BaBr8MnSn2 [P-1] | r2SCAN+U+rVV10 | V/N: 31 Å³/atom
YCr(PO4)2 [P-3m1] | r2SCAN+U | spacing between the uppermost valence band and the next one of like spin: 0.09 eV
CaGa4Pd2Ru [R-3m] | DFT (r2SCAN) | absolute value of the nuclear quadrupole coupling constant of palladium: 14.8 MHz | max. NQR freq. (Pd): 4.44 MHz
Eu5(PO4)3Cl [P63/m] | r2SCAN shifted to the HSE06 gap | absorption threshold for vertical transitions at α = 1 μm⁻¹: 3.31 eV | theoretical absorption onset energy minus bandgap: 0.34 eV | absorption threshold for vertical transitions at α = 10 μm⁻¹: 3.59 eV | 589 nm absorption coefficient due to k-conserving transitions: 0.00 per μm | ideal solar cell efficiency for a 0.5 μm thick absorber with direct absorption only: 2.2 %